Within r2SCAN+rVV10, Sn₂VO₃(BO₃) [P2₁/c] is found to have a density of 5.53 g cm⁻³, an E_compound − E_competing phases of 75 meV/atom, an atomization energy per atom of 5.67 eV/atom and a DOS at the Fermi level of 0.16 per eV per atom.